Calculated properties

[rev-vdW-DF2] few-layer WSe₂ (N = 3, stacking order AbA BcB CbC), stacking sequence read from the bottom up, capital letters denote anions (remark: not checked against measurements): cell parameter a (kept at the isolated-layer value) = 3.299 angstrom, layer-layer binding energy per vdW interface = 22.72 meV Å⁻², potential step (top vacuum minus bottom vacuum) = -53.4 mV, 2D sheet polarization normal to the plane (positive toward the top) = -0.473 pC/m
[rev-vdW-DF2] one palladium atom on free-standing monolayer 1H-TaS₂ with oxygen in place of one sulfur of the upper face, landing site when arriving from above (remark: the same calculation in r2SCAN+rVV10 missed its lab check): z (mid-plane of the sheet = 0) = 2.83 angstrom
[DFT-PBEsol] B1-phase AlN with Mg occupying 33.3% and V occupying 16.7% of cation sites, fully relaxed, single Al₂₄Mg₁₆V₈N₄₈ SQS (remark: the same calculation in r2SCAN+rVV10 missed its lab check): energy above the wurtzite phase = -10.2 meV per formula unit
[rev-vdW-DF2//r2SCAN+rVV10] Ru (0001), bare, dichlorobis(cyclopentadienyl)hafnium adsorbed on a full inhibitor layer of bis(dimethylamino)dimethylsilane (bound by SiMe2(NMe2)2 → SiC6H17N2* + ½ H2; 1.9 per nm²), less one molecule per cell,, 1.57 nm² surface unit cell (remark: not checked against measurements): molecular adsorption energy (negative if bound) = -1.04 eV
[r2SCAN+rVV10] Al-doped, O-deficient Pca2_1 HfO₂ with Al on 6.25% of cation sites and O vacancies on 1.56% (charge-compensating) plus 3.12% (uncompensated) of the O sites, fully relaxed, single Hf₃₀Al₂O₆₁ SQS: mean BEC of Al = 3.35 e, mean BEC of Hf = 5.05 e, mean BEC of O = -2.59 e
[DFT-HSE06] hexagonal La₂O₃ (P-3m1), vacancy-Zr pair (VLa–ZrLa), at the lowest point of the migration energy curve (remark: a rival form or path lies close; not checked against measurements): V_rel (q = -2, E_F = VBM) = 0.3 Å³, relaxation volume in charge state -2 with the Fermi level at the conduction band minimum = -1.4 Å³
[LAK on r2SCAN geometries] amorphous oxide with a metal composition of In:Ga:Zn = 2:3:1, Ga atom (bonded to 4 O; to 5 O without the defect; 2.52 Å from the defect) at an O vacancy holding two H (charge 0; as two H on metals; the missing O was bonded to 1 In and 2 Ga; nearest metals Ga at 1.8 Å, In at 2.1 Å, Ga at 2.5 Å, Zn at 3.3 Å and Ga at 3.4 Å) (remark: such values missed their lab check; a learned potential made the glass): ⁷¹Ga C_Q = 13.1 MHz
[r2SCAN+rVV10] SiMe3Cl adsorbed on fluorinated bixbyite In2O3(111), with 3.4 bridging F per nm², intact molecule, surface coverage 0.56 nm^-2 (remark: at best metastable, as a reacted form is lower in r2SCAN+rVV10): d_min(Cl_ads-In_surf) = 2.80 angstrom, maximum adsorption-induced Si–Cl bond length change = 0.072 angstrom, maximum adsorption-induced Si–C bond length change = -0.010 angstrom